[HSE06 on r2SCAN geometries] amorphous oxide of In and Zn in the atomic ratio 1:5, O atom (bonded to 4 Zn; 3.88 Å from the defect) at two interstitial H from a split H2 (charge 0; as one H on metal and a hydroxyl; the metals nearest to either H are Zn at 1.6 Å, Zn at 2.4 Å, Zn at 2.5 Å, In at 2.6 Å and In at 2.7 Å) (remark: such values missed their lab check; a learned potential made the glass; includes a lasting rearrangement of the glass): NQCC C_Q for ¹⁷O = 2.31 MHz
[HSE06] alpha-quartz SiO2 [P3221], Ge on Si's site next to S on O's site, charge -1, spin 1/2, about C1 symmetry, nucleus: Ge with 3 O at 1.81 to 1.84 Å and 1 S at 2.39 Å, part of the defect and with the most spin (remark: a lower, rearranged state exists): local spin population from Voronoi analysis = 0.400 electrons, s contribution to the site's PAW-sphere spin magnetisation = 0.195 electrons, p-projected spin magnetization within the atom's PAW sphere = 0.085 electrons, d-orbital spin population in the atom's PAW sphere = 0.010 electrons
[r2SCAN] amorphous In2O3, O atom (bonded to 3 In; 3.20 Å from the defect) at an O vacancy (charge +2; the missing O was bonded to 3 In; nearest metals In at 2.3 Å, In at 2.4 Å, In at 3.3 Å, In at 3.4 Å and In at 4.0 Å) (remark: such values missed their lab check; a learned potential made the glass; includes a lasting rearrangement of the glass): NQCC C_Q for ¹⁷O = 4.87 MHz, quadrupole asymmetry parameter η = 0.60
[PBEsol] nickel disilicide(5 9 7) slab, fluorite structure, unreconstructed, terrace ending in a whole Si-Ni-Si layer, vicinal to (111), second lowest-energy edge termination in PBEsol at midway chemical potentials, whose least coordinated atom is Si with 5 neighbours, with 1 more Si atom per period than the crystal and its terraces would have (remark: not checked against measurements): specific surface energy (chemical potentials midway between the pure elements' limits) = 1.40 J m⁻²
[HSE06 ΔSCF on r2SCAN+rVV10 geometries] hydroxylated m-HfO2(-111) slab with 2.3 singly coordinated and 2.3 bridge-bonded OH groups per nm² of surface, surface Hf atom (bonded to 6 O, and to F of the adsorbate; 1.9 Å below the adsorbate-free surface's top heavy atom) beside intact adsorbed CH2F2, coverage 0.76 per nm² (remark: its lab check passed, but had no case like this; less sure for a transition metal in a compound): Hf 4f7/2 BE shift from the substrate signal = 0.25 eV
[ωB97X-D3(BJ)] entrance-channel complex of the gas-phase WH(CH3)5 + BH3 → WH2(CH3)4 + BH2CH3 exchange reaction, singlet: ΔS(298 K, 1 bar) relative to separated reactants = -177.1 J/(mol K), bond length d_W–B of the additional bond between the two reacting species = 2.47 Å, Mayer bond order of the additional W–B bond between the two reactants = 0.50, bond length d_H–B of the additional bond between the two reacting species = 1.30 Å, Mayer bond order of the additional H–B bond between the two reactants = 0.52, Hirshfeld fragment charge (first reactant) = 0.21 e
[r2SCAN+rVV10] Bi_6 cluster adsorbed on a freestanding MoS2 monolayer with a top-side S vacancy concentration of 1/16, lowest heaped or upright form: shortest Bi-Bi internuclear distance in the cluster = 2.95 Å, closest contact with a surface Mo atom = 2.82 Å, net Bader charge of the cluster = 0.92 e, net Hirshfeld spin moment of the cluster = 0.0 Bohr magnetons, E_adh, frozen free-cluster reference (positive = bound) = 4.88 eV
[r2SCAN] a-InGaZnO (In:Ga:Zn = 4:1:1), O atom (bonded to 4 In; 2.99 Å from the defect) at interstitial H (charge +1; as a hydroxyl; nearest metals Ga at 2.6 Å, In at 2.6 Å, In at 2.8 Å, In at 3.0 Å and In at 3.3 Å) (remark: such values missed their lab check; a learned potential made the glass; the structure isn't a minimum in HSE06; includes a lasting rearrangement of the glass): NQCC C_Q for ¹⁷O = 2.78 MHz, quadrupole asymmetry parameter η = 0.72
[r2SCAN+rVV10] Br-exchanged Ge(100)-(2×1):H (one H per dimer atom) with 6.3 H per nm² converted to Br, 1.28 nm² cell: mean net atomic charge (Bader) before modification, surface Ge that gains 1 added Br neighbours = 0.31 e, mean atoms-in-molecules (AIM) Bader charge after the modification for surface Ge having 1 added Br in its coordination shell = 0.42 e, average backbond length to Ge before the modification for surface Ge bound to 1 of the added Br (intact backbonds only) = 2.463 Å, average length of the unbroken Ge–Ge back bonds after surface modification, for surface Ge atoms with 1 added Br attached = 2.471 Å
[RPBE//rev-vdW-DF2] reaction MoH2Cp2* → MoHCp2* + H* on Si-terminated Mo5Si3(110) (remark: the reactant is unbound in this method, so this means little; the top lies below the separated reactants or products): activation barrier relative to the adsorbed reactant = -0.17 eV
[BEEF-vdW on rev-vdW-DF2 geometries] Mo(110) (clean surface), ordered monolayer of the alcohol C8H18O (R-OH → RO* + ½ H2, R = octyl) (remark: this kind of calculation missed its lab check): molecular areal density of lowest energy per molecule (candidates 3.58, 4.09 and 4.77) = 4.09 molecules/nm²
[rev-vdW-DF2] MoOBr/Mo3Si(110) (Si-terminated, Si precoverage 17.7 nm⁻²), 1.35 nm² cell (remark: this method missed its lab check on clean surfaces; the surface itself rearranges; the search may have missed a lower arrangement of the layer): E_ads (negative if bound) = -5.27 eV, change in E_ads with respect to the pristine surface (positive = less strongly bound) = 0.00 eV